Calculated properties

Formula & Symmetry & Case & Functional & Remark & Result \\
\hline
fluorinated monoclinic HfO2(-111), with 18.3 F per nm² & - & one impact of a neutral 50 eV Kr atom, incident along the normal, aimed at a point 0.1 Å from the highest Hf atom, on a line that passes 0.54 Å from F 1.8 Å above the top and 0.10 Å from Hf at the top, slab at 0 K, at the moment of the greatest force on the projectile & r2SCAN molecular dynamics & one trajectory, not a mean & net force on the projectile 41.4 eV/Å; projectile–Hf nearest-neighbor distance 1.83 Å; projectile depth coordinate measured from the host's highest atom (positive into the solid) -1.55 Å; Ek(projectile) 5.79 eV \\
Pt/Hf(0001) (single adatom, B step, triangular microfacet) & - & - & transition-state theory on PBEsol & the same calculation in r2SCAN+rVV10 missed its lab check on barriers & edge-diffusion jump rate per path along the base of the step at 25 °C 6.9e+08 s⁻¹; edge-diffusion jump rate per path along the base of the step at 100 °C 3.1e+09 s⁻¹; edge-diffusion jump rate per path along the base of the step at 250 °C 1.7e+10 s⁻¹; edge-diffusion jump rate per path along the base of the step at 400 °C 4.5e+10 s⁻¹ \\
β-Si3N4 & P63/m & C on Si's site next to Hf on Si's site, net spin 1 μB at charge +1 and 0 μB at charge 0, in a metastable form at charge +1 & HSE06 & - & generalised configuration coordinate offset ΔQ between the +1 and 0 charge states 2.27 amu^½ Å; maximum atomic displacement between charge states +1 and 0 0.14 Å \\
thermal ALD of CuAl2 on Al-terminated θ-CuAl2(001) from [Cu(Me-amd)]2, then Al(CH3)3 & - & doses: 10 Pa for 2 s then 100 Pa for 10 s, with 5 s purges, Me-amd: N,N'-dimethylacetamidinate & a mean-field microkinetic model on r2SCAN+rVV10//rev-vdW-DF2 (worse than guessing on published processes) & this model missed its lab check; growth from the precursor alone may be false; the precursor already loosens a ligand as it lands; the model has no sink for the precursor's carbon, so any that stays limits growth; saturation is unsure, as dense layers rebuild the surface; no growth of CuAl2, with solid AlN favoured; that may be false, as this functional puts deposition too far uphill; not yet steady & net growth per cycle (GPC) of Al at 200 °C 0.023 atoms/nm²; net growth per cycle (GPC) of Cu at 200 °C 0.051 atoms/nm² \\
dissociation of adsorbed CH3CH2OH into adsorbed CH3CHOH and H on CH2CHCHCH2-precovered Ru(0001) (2.0 CH2CHCHCH2 per nm²) & - & 1.02 nm² cell & r2SCAN+rVV10//rev-vdW-DF2 & not checked against measurements & ΔE_rxn (species adsorbed separately) -0.30 eV \\
alpha-quartz silicon(IV) oxide & - & P_Si-C_O associate, net spin 1 μB at charge +2 and 2 μB at charge +1, in a metastable form at charge +1 & HISS & one charge is never the lowest (negative U); it has rearranged away from the named sites; a lower electronic state was found; the pair isn't bound at some charges; the carrier changes its orbital on the way; one vibration describes it poorly; other motions may carry the capture; such barriers missed their lab check, and real ones can be far lower & Marcus-theory energy barrier to hole capture, initial charge +1 0.18 eV \\
HfZrO4 & Pc & Al on Zr's site next to La on Hf's site, polar orthorhombic phase, Hf and Zr in alternate (001) planes, charge -1, spin 1/2, about C1 symmetry, nucleus: La with 8 O at 2.32 to 2.77 Å, part of the defect, 2.49 Å from the atom with the most spin & PBEsol on HSE06 geometries & this charge is never the stable one; the isotropic part lacks core polarization & isotropic hyperfine constant a_iso of ¹³⁹La 30.8 MHz; axial component T of the ¹³⁹La A-tensor (A∥ = a_iso + 2T) 19.8 MHz \\
2H-molybdenum(IV) selenide & - & Cr_i & HSE06 & a lower state may be missing; a less sure level; less sure for a partly filled d or f shell; a charge may not be stable; this method missed its lab check & transition level ε(2+/+) measured from the VBM 0.23 eV; transition level ε(2+/+) measured down from the CBM 1.18 eV \\